## BaTiO3 (Amm2)
DFT-r2SCAN results
theoretical smallest direct gap: 3.100 eV
measured: BaTiO3 (P4mm): smallest direct gap = 3.05 eV (298 K, optical absorption)